Simulation summary

Q: What does r²SCAN give for Ge2ON2 (space group Imm2, No. 44)?
A: The highest polar LO phonon frequency is 951 1/cm.

Task: estimate the PBEsol+U result for LaIrSbO6 (space group P312, No. 149).
Answer: highest polar LO phonon frequency 664 1/cm

Task: estimate the r²SCAN result for Bi2Mg4O9 (space group P-3c1, No. 165).
Answer: highest polar LO phonon frequency 651 1/cm

Task: estimate the r²SCAN result for SrCaZnP2 (space group Cmc21, No. 36).
Answer: highest polar LO phonon frequency 334 1/cm

Q: What does r²SCAN give for ZnSiO3 (space group Ibam, No. 72)?
A: The highest polar LO phonon frequency is 1142 1/cm.

Task: estimate the r²SCAN result for SrCuScSe2S (space group Cmcm).
Answer: highest polar LO phonon frequency 309 1/cm

Q: What does r²SCAN give for Bi2MgSnO6 (space group R3, No. 146)?
A: The highest polar LO phonon frequency is 656 1/cm.

Q: What does r²SCAN give for RbNdO2 (space group R-3m, No. 166)?
A: The highest polar LO phonon frequency is 483 1/cm.

Task: estimate the r²SCAN result for KZn2(BO3)Br2 (space group R32, No. 155).
Answer: highest polar LO phonon frequency 1318 1/cm

Task: estimate the r2SCAN and r2SCAN+rVV10 result for SnGeS3 (space group P21/c).
Answer: highest polar LO phonon frequency 439 1/cm

Task: estimate the r2SCAN+U and HSE06 result for Ba4MnRuO8 (space group Cmmm, No. 65).
Answer: highest polar LO phonon frequency 641 1/cm

Q: What does r2SCAN+U and HSE06 give for GdTi2O5 (space group Pbam)?
A: The highest polar LO phonon frequency is 845 1/cm.

Task: estimate the r2SCAN+U and HSE06 result for BaCuCoF6 (space group C2, No. 5).
Answer: highest polar LO phonon frequency 519 1/cm

Task: estimate the r2SCAN+U+rVV10 and HSE06 result for CrXeF6 (space group P21/c, No. 14).
Answer: highest polar LO phonon frequency 781 1/cm

Task: estimate the r²SCAN result for stannite Cu2HgGeS4 (space group I-42m).
Answer: highest polar LO phonon frequency 381 1/cm

Q: What does r2SCAN and r2SCAN+rVV10 give for InGaSe3 (space group Cmc21)?
A: The highest polar LO phonon frequency is 293 1/cm.

Task: estimate the r²SCAN result for Sr6Ta2O11 (space group P1).
Answer: highest polar LO phonon frequency 801 1/cm

Q: What does r2SCAN+U and HSE06 give for SrMg2VF8 (space group Cmmm, No. 65)?
A: The highest polar LO phonon frequency is 622 1/cm.

Q: What does r2SCAN+U and HSE06 give for MgFe2PdO6 (space group R3, No. 146)?
A: The highest polar LO phonon frequency is 690 1/cm.

Task: estimate the r²SCAN result for KCuHfS3 (space group Cmcm, No. 63).
Answer: highest polar LO phonon frequency 325 1/cm

Task: estimate the r²SCAN result for Zr2RuPtBi2 (space group I-42d, No. 122).
Answer: highest polar LO phonon frequency 230 1/cm

Task: estimate the r²SCAN result for Sr4Zn3F14 (space group P-62m, No. 189) (remark: has imaginary modes).
Answer: highest polar LO phonon frequency 499 1/cm

Q: What does r2SCAN and r2SCAN+rVV10 give for BiIn3S6 (space group P21/m, No. 11)?
A: The highest polar LO phonon frequency is 353 1/cm.

Q: What does r²SCAN give for La3SiO2N3 (space group Fmm2, No. 42)?
A: The highest polar LO phonon frequency is 912 1/cm.

Q: What does r²SCAN give for scheelite LuNbO4 (space group I41/a, No. 88)?
A: The highest polar LO phonon frequency is 826 1/cm.

Q: What does r²SCAN give for Ba5Re3O15Br (space group P63cm, No. 185)?
A: The highest polar LO phonon frequency is 945 1/cm.

Q: What does r2SCAN and r2SCAN+rVV10 give for β-SeO2 (space group Pmc21, No. 26)?
A: The highest polar LO phonon frequency is 956 1/cm.

Q: What does r2SCAN and r2SCAN+rVV10 give for HgBeTe2 (space group P-4m2, No. 115)?
A: The highest polar LO phonon frequency is 452 1/cm.

Task: estimate the r2SCAN and r2SCAN+rVV10 result for GaAl4Sb5 (space group Imm2, No. 44).
Answer: highest polar LO phonon frequency 335 1/cm

Task: estimate the r2SCAN and HSE06 result for KGdPdO3 (space group C2/m, No. 12).
Answer: highest polar LO phonon frequency 776 1/cm

Q: What does r2SCAN and r2SCAN+rVV10 give for SrSn3Se4 (space group Pm, No. 6)?
A: The highest polar LO phonon frequency is 205 1/cm.

Task: estimate the r²SCAN result for MgTiNi2Sb2 (space group I-42d, No. 122).
Answer: highest polar LO phonon frequency 288 1/cm